DFT results

## W₄Se₅Te₃ (Cm), ε_biax = +1.6% in the (100) plane, all other strains zero
PBE+D3(BJ) results
energy relative to the unstrained structure: 6.915 meV atom⁻¹
mean in-plane normal stress in the tension-positive convention: 3.116 GPa

## TiNbAlC (P-6m2), +0.5% biaxial strain in the (0001) plane
PW91 results
N(E) within ~0.2 eV of E_F: 0.355 states/eV per atom